Calculated properties

* KInSn2S6 [Cm, no. 8]: G0W0 with spin-orbit coupling theoretical band gap E_g 3.1 eV [observed: KInSn2S6 (trigonal, R-3m): band gap 2.17 eV]
* KIF5(HF2) [Amm2, no. 38]: r²SCAN magnetic moment 0.0 μB/atom